Calculated properties

At the DD-r2SCAN level, Sb on N's site in wurtzite AlN (P63mc) (in its lowest form at each charge) (remark: not checked against measurements) shows a charge-state +2 relaxation volume, Fermi level pinned to the valence band edge of 21.1 Å3, a charge-state +2 relaxation volume, Fermi level pinned to the conduction band edge of 35.2 Å3, a strain derivative of the defect formation energy, dE_f/dε, for biaxial tension in the (001) plane, q = +2, EF at the VBM of -298 meV/%, a rate of change of the formation energy with uniaxial-stress tensile strain along [100], q = +2, Fermi energy at the valence band edge, lowest value over orientations of -131 meV/% and an upper limit over orientations of the formation energy vs. tensile strain slope, uniaxial stress along [100], charge +2, Fermi energy at the valence band edge of -57 meV/%. At the DD-r2SCAN level, an In-on-Ga antisite defect in monoclinic ZnGaInO4 (P2/m) (ordered cations, ground-state configuration in each charge state) (remark: not checked against measurements) shows a V_rel (q = 0) of 8.7 Å3, a slope of the defect formation energy versus biaxial strain in the (001) plane (tensile positive) for charge state 0 of -69 meV/% and a strain derivative of the defect formation energy under uniaxial tension along [100], charge state 0 of -12 meV/%. According to r²SCAN, B in an interstitial position in zinc-blende GaP (in the lowest-energy configuration along its migration path) (remark: not checked against measurements) has a charge-state +1 relaxation volume, Fermi level pinned to the valence band edge of 16.4 Å3 and a charge-state +1 relaxation volume, Fermi level pinned to the conduction band edge of 13.4 Å3. According to DD-r2SCAN, the B–O complex (B(Ge)–O(i)) in diamond-cubic Ge (Fd-3m) (ground-state structure at each charge state q) has a charge-state -1 relaxation volume, Fermi level pinned to the valence band edge of -4.0 Å3, a charge-state -1 relaxation volume, Fermi level pinned to the conduction band edge of -11.8 Å3, a minimum dE_f/dε over defect orientations for biaxial tensile strain in the (001) plane, q = -1, EF at the VBM of 13 meV/%, an upper bound over defect orientations of the formation energy change per unit tensile biaxial strain in the (001) plane, charge -1, Fermi level at VBM of 29 meV/%, a rate of change of the formation energy with uniaxial-stress tensile strain along [110], q = -1, Fermi energy at the valence band edge, lowest value over orientations of -42 meV/% and an upper limit over orientations of the formation energy vs. tensile strain slope, uniaxial stress along [110], charge -1, Fermi energy at the valence band edge of 56 meV/%. At the HSE level, the C–F complex (C(Si)–F(C)) in 4H-SiC (ground-state structure at each charge state q) (remark: not checked against measurements) shows a V_rel (q = 0) of -2.6 Å3, a slope of the defect formation energy versus biaxial strain in the (001) plane (tensile positive) for charge state 0 of 164 meV/%, a strain sensitivity of the defect formation energy under [100] uniaxial tensile stress, signed minimum over orientations (q = 0) of -30 meV/% and a strain sensitivity of the defect formation energy under [100] uniaxial tensile stress, signed maximum over orientations (q = 0) of 256 meV/%. At the r²SCAN level, F on O's site next to Ti on Hf's site in HfO2 (Pca21) (in its lowest form at each charge) (remark: not checked against measurements) shows a charge-state -1 relaxation volume, Fermi level pinned to the valence band edge of 2.3 Å3 and a charge-state -1 relaxation volume, Fermi level pinned to the conduction band edge of 0.5 Å3. According to HSE, interstitial H in hexagonal La2O3 (P-3m1) (in its lowest form at each charge) (remark: not checked against measurements) has a charge-state +1 relaxation volume, Fermi level pinned to the valence band edge of 5.9 Å3, a charge-state +1 relaxation volume, Fermi level pinned to the conduction band edge of 6.8 Å3, a strain derivative of the defect formation energy, dE_f/dε, for biaxial tension in the (001) plane, q = +1, EF at the VBM of -72 meV/%, a rate of change of the formation energy with uniaxial-stress tensile strain along [100], q = +1, Fermi energy at the valence band edge, lowest value over orientations of -45 meV/% and an upper limit over orientations of the formation energy vs. tensile strain slope, uniaxial stress along [100], charge +1, Fermi energy at the valence band edge of 4 meV/%. According to r²SCAN, As on Si's site next to As on Si's site in diamond cubic Si (Fd-3m) (in its lowest form at each charge) (remark: the pair may not be bound) has a charge-state +1 relaxation volume, Fermi level pinned to the valence band edge of 6.3 Å3, a charge-state +1 relaxation volume, Fermi level pinned to the conduction band edge of 3.5 Å3, a strain derivative of the defect formation energy, dE_f/dε, for biaxial tension in the (001) plane, q = +1, EF at the VBM of -48 meV/%, a rate of change of the formation energy with uniaxial-stress tensile strain along [110], q = +1, Fermi energy at the valence band edge, lowest value over orientations of -54 meV/% and an upper limit over orientations of the formation energy vs. tensile strain slope, uniaxial stress along [110], charge +1, Fermi energy at the valence band edge of 9 meV/%. At the r²SCAN level, Al-site As in α-Al2O3 (ground-state structure at each charge state q) (remark: not checked against measurements) shows a charge-state +2 relaxation volume, Fermi level pinned to the valence band edge of 3.0 Å3, a charge-state +2 relaxation volume, Fermi level pinned to the conduction band edge of 18.9 Å3, a strain derivative of the defect formation energy, dE_f/dε, for biaxial tension in the (001) plane, q = +2, EF at the VBM of 93 meV/% and a slope of defect formation energy vs. tensile strain, uniaxial stress along [100], charge +2, Fermi level at the valence band edge of 33 meV/%. According to DD-r2SCAN, Mg-site Cd in rock-salt MgO (ground-state structure at each charge state q) (remark: not checked against measurements) has a V_rel (q = 0) of 8.8 Å3, a slope of the defect formation energy versus biaxial strain in the (001) plane (tensile positive) for charge state 0 of -139 meV/% and a strain derivative of the defect formation energy under uniaxial tension along [110], charge state 0 of -65 meV/%. According to HSE, Ge in an interstitial position in cubic In2O3 (in the lowest-energy configuration along its migration path) (remark: depends on the cell's size; a rival form or path lies close; not checked against measurements) has a charge-state +4 relaxation volume, Fermi level pinned to the valence band edge of 28.5 Å3 and a charge-state +4 relaxation volume, Fermi level pinned to the conduction band edge of 52.3 Å3. At the GGA-PBEsol level, a vacant Si site in ε-CoSi (remark: not checked against measurements) shows a V_rel of -2.4 Å3, a change in total magnetic moment due to the defect of 0.0 μB, a slope of the defect formation energy versus biaxial strain in the (001) plane (tensile positive) of 44 meV/% and a formation energy change per unit tensile strain under [100] uniaxial stress of 16 meV/%. At the r²SCAN level, Pb on Ga's site in beta-Ga2O3 (C2/m) (in its lowest form at each charge) (remark: not checked against measurements) shows a charge-state -1 relaxation volume, Fermi level pinned to the valence band edge of 20.0 Å3, a charge-state -1 relaxation volume, Fermi level pinned to the conduction band edge of 12.8 Å3, a strain derivative of the defect formation energy, dE_f/dε, for biaxial tension in the (001) plane, q = -1, EF at the VBM of -352 meV/% and a slope of defect formation energy vs. tensile strain, uniaxial stress along [100], charge -1, Fermi level at the valence band edge of -71 meV/%. At the r²SCAN level, a Ru-on-Al antisite defect in tetragonal Al3Ru2 (I4/mmm) (Wyckoff position 2a of Al) shows a relaxation volume in a 245-site supercell of 2.0 Å3, a separation between the defect atom and its nearest Ru neighbour of 2.65 Å, a Q_Bader(Ru), defect atom of -0.02 e and a μ_Ru of the defect atom (local, > 0 if aligned with the cell moment) of 1.48 μB. According to HSE, N on O's site next to a vacancy of O in HfZrO4 (Pc) (an ordered alloy, in its lowest form at each charge) (remark: not checked against measurements) has a V_rel (q = 0) of 0.3 Å3. At the RPBE level, substitutional Co in α-Ti (remark: the same calculation in PBEsol missed its lab check) shows a V_rel of -7.9 Å3, a slope of the defect formation energy versus biaxial strain in the (001) plane (tensile positive) of 51 meV/% and a formation energy change per unit tensile strain under [100] uniaxial stress of 16 meV/%.